* ordered In$_{0.2}$Ga$_{0.8}$P (space group R3m), (11$\bar{2}$0) surface plane, 3.9 Å thick film: HSE06 hybrid DFT E$_{vac}$ − E$_{VBM}$ 6.0 eV
* Be2GeSiAs3P (space group P1): HSE06 hybrid DFT cell volume per atom 19 A^3/atom
* Cu2SnSiF12 (space group P-1): SevenNet-l3i5 (machine-learned potential) transverse acoustic velocity v$_{T}$ in polycrystalline form 1.953 km/s, Debye characteristic temperature from elastic data 276.3 K
* Pd$_{4}$Zn$_{5}$Zr (space group P4/mmm), (110) surface plane, 4.3 Å thick film: r2SCAN meta-GGA (remark: doubtful) near-Fermi-level density of states (DOS, window half-width ≈ 0.2 eV) 0.587 states/eV per atom
* Cu$_{4}$MnS$_{7}$Si$_{2}$ (space group P1), neutral sulfur vacancy (site 2 of 4), 28-atom supercell: DFT (PBEsol) M$_{tot}$ per cell 10 μ_B, maximum atom-resolved spin moment 4.152 μ_B
* Y3Sb2S (space group P-3m1), (10-10) surface, 14.4 Å film: HSE06 hybrid DFT (remark: doubtful) near-Fermi-level density of states (DOS, window half-width ≈ 0.2 eV) 0.333 states/eV per atom
* AuNiTi$_{2}$ (space group P4mm), (110) surface plane, 8.9 Å thick film: HISS calculated band-gap energy 0.0 eV
* strontium selenate (SrSeO$_{4}$) (space group I4$_{1}$/a), (001) surface plane, 9.1 Å thick film: HLE17 electron affinity χ 4.6 eV
* CrRh (space group P4/mmm): BLYP (remark: doubtful: it includes the strain energy of another functional's geometry) ΔH$_{f}$ 0.0 eV per atom
* Cu$_{2}$OTi$_{4}$ (space group Fd$\bar{3}$m), silver substituting for copper, 1 of 8 replaced: HSE06 hybrid DFT near-Fermi-level density of states (DOS, window half-width ≈ 0.4 eV) 0.339 states/eV per atom, spin polarisation of the electronic states near the Fermi level -9.67 %, M$_{tot}$ per cell 10.45 μ_B, maximum atom-resolved spin moment 0.505 μ_B
* Ag$_{3}$Au$_{2}$La$_{3}$ (space group P$\bar{6}$2m), (10$\bar{1}$0) surface plane, 6.4 Å thick film: r²SCAN+SOC work function 3.1 eV
* B$_{2}$CoCr$_{2}$ (space group P4/mbm), (101) surface plane, 5.2 Å thick film: r²SCAN+rVV10 near-Fermi-level density of states (DOS, window half-width ≈ 0.2 eV) 0.555 states/eV per atom, spin polarisation of the electronic states near the Fermi level 47.17 %, maximum atom-resolved spin moment 3.120 μ_B
* Hf2Zr2Se3STe4 (space group Cm): r²SCAN+D3(BJ) cell volume per atom 28 A^3/atom
* L11-ordered AuCu, (11$\bar{2}$0) surface plane, 12.7 Å thick film: MS1 (remark: doubtful: it includes the strain energy of another functional's geometry) surface energy γ 1.3 J m⁻²
* Ba$_{2}$O$_{6}$SrTa (space group P2$_{1}$/c), potassium substituting for strontium, 1 of 4 replaced: r2SCAN meta-GGA unit-cell parameter a 6.160 Å, unit-cell parameter b 6.186 Å, cell parameter along the c axis 10.61 Å, average distance from the impurity site to the 6 nearest atoms 2.561 Å, ΔV$_{atom}$/V$_{atom}$ 1.011 %
* Ta4CoSi (space group I422), (100) surface, 12.2 Å film: HSE06 hybrid DFT work function 3.4 eV
* ordered Mg$_{0.2}$Cd$_{0.4}$Hg$_{0.4}$Te (space group F222), antimony substituting for tellurium (next to 4 Hg), 1 of 15 replaced: r2SCAN meta-GGA substitution energy 1.1 eV
* CdISbSe$_{2}$ (space group C2/m): r2SCAN meta-GGA calculated largest gap near E$_{F}$ 1.391 eV, calculated HOMO-LUMO energy gap ΔE$_{HL}$ 1.391 eV
* HfPtS$_{2}$Se$_{2}$ (space group P$\bar{3}$m1), iodine substituting for selenium, 1 of 8 replaced: PET-OMat-S (machine-learned potential) (remark: doubtful: it includes the strain energy of another functional's geometry) substitution energy 0.7 eV
* CoAg (space group P-3m1): DFT (PBEsol) total magnetic moment per atom 0.9 μB/atom
* hexagonal Ga2S3 (space group P61), As substituting for S (site 1 of 3), 1 in 18: WC (remark: doubtful: it includes the strain energy of another functional's geometry) substitution energy 1.9 eV
* Mo$_{2}$Nb (space group I4/mmm), (110) surface plane, 11.2 Å thick film: BLYP work function 3.7 eV
* Sc5Se4S (space group I4/m), (100) surface, 8.5 Å film: HSE06 hybrid DFT work function 2.7 eV
* Ca$_{2}$IrRuSn$_{4}$ (space group Amm2), hafnium substituting for calcium (next to 3 Ir and 10 Sn), 1 of 8 replaced: r²SCAN+SOC substitution energy 1.2 eV